{"formula": "tetragonal BPO4", "sg": "No. 82", "case": "temperature: 300, grain: 20", "xc": "Boltzmann equation in PET-MAD, on a structure that the potential relaxed and DFT didn't", "average κ_L at 300 K (MLIP, BTE) [W m⁻¹ K⁻¹]": 43.58, "maximum directional lattice thermal conductivity κ_lat at T = 300 K (BTE with MLIP force constants) [W m⁻¹ K⁻¹]": 45.86, "lattice thermal conductivity along the least conductive direction at 300 K (BTE, machine-learned potential) [W m⁻¹ K⁻¹]": 39.01, "MLIP-based Boltzmann-transport lattice thermal conductivity anisotropy (highest/lowest direction) at 300 K": 1.18, "MLIP-BTE average κ_lat at 300 K with no isotope scattering [W m⁻¹ K⁻¹]": 43.78, "average phonon broadening relative to mode frequency at 300 K from the BTE with a machine-learning force field [%]": 0.73}
{"formula": "tetragonal copper zirconium oxide Cu2ZrO4", "sg": "No. 88", "xc": "r2SCAN+U", "E_form [eV/atom]": -2.08}
{"formula": "PdPo7O16", "sg": "P-1", "xc": "Boltzmann equation in r2SCAN", "wave-like tunneling fraction of the lattice thermal conductivity at 300 K from the Boltzmann transport equation with r2SCAN [%]": 43.05, "mean fractional phonon linewidth ⟨Γ/ω⟩ at T = 300 K from r²SCAN [%]": 4.1}
{"formula": "rhombohedral ordered Mg0.5Hg0.5O", "sg": "No. 166", "xc": "r2SCAN with independent particles and HSE06's gap", "Abbe no.": 17.3, "polarization anisotropy of the absorption onset [eV]": 0.16, "ε_∞ (IPA)": 4.94, "theoretical maximum solar cell efficiency for a film 500 nm thick [%]": 0.2, "absorption coefficient at 589 nm [per μm]": 0.00}
{"formula": "cubic GeS", "sg": "No. 225", "xc": "HSE06", "E_form [eV/atom]": -0.13, "measured": "GeS (orthorhombic, Pnma): formation enthalpy = -69 kJ/mol"}
{"formula": "HgWAsPSe2", "sg": "P3m1", "xc": "r2SCAN+rVV10", "remark": "with spin-orbit coupling", "formation energy ΔE_cp relative to the most competing phases [meV atom⁻¹]": 87}
{"formula": "cubic BAs", "case": "carriers: electrons", "xc": "full matrix elements in PBEsol, on HSE06's bands", "μ_n computed using full matrix elements [cm² V⁻¹ s⁻¹]": 1600}
{"formula": "monoclinic Ti8C4N3", "sg": "No. 12", "xc": "r2SCAN", "E_form [eV/atom]": -1.38}
{"formula": "tetragonal lithium palladium silicide Li2PdSi(112) surface", "sg": "No. 131", "xc": "r2SCAN", "surface energy per unit area [J m⁻²]": 0.82}
{"formula": "rhombohedral zinc manganese oxide Zn3Mn5O8", "sg": "No. 166", "xc": "r2SCAN+U", "elastic shear modulus [GPa]": 66, "modulus of elasticity [GPa]": 175}
{"formula": "MgZnGe2As4", "sg": "I-4", "case": "pair: Mg Zn", "xc": "PET-MAD, in a cluster expansion on structures that the potential relaxed and DFT didn't", "fraction of antisite defects at 1000 K (ML potential cluster expansion) [%]": 50, "ordering energy ΔE_ord (CE trained on ML potential energies) [meV atom⁻¹]": -5}
{"formula": "PdAsSe", "sg": "Pbcn", "xc": "HSE06", "computed lowest direct bandgap [eV]": 1.25}
{"formula": "rhombohedral Cs2Rb3KTa2O8", "sg": "No. 146", "xc": "r2SCAN", "E_form [eV/atom]": -2.40}
{"formula": "cubic iron oxide Fe5O8", "sg": "No. 216", "xc": "r2SCAN", "atomic volume [A^3/atom]": 11.1}
{"formula": "Ca4YO5", "sg": "I4/m", "case": "(100) surface", "xc": "r2SCAN", "surface energy per unit area [J m⁻²]": 0.82}
{"formula": "orthorhombic yttrium titanium oxide Y2Ti3O9", "sg": "No. 19", "xc": "r2SCAN", "atomic volume [A^3/atom]": 11.7}